Computed values

compound, symmetry, theory, computed band gap [eV]
orthorhombic InAl2N3, Cmc21, an optimally tuned hybrid with spin-orbit coupling, 3.87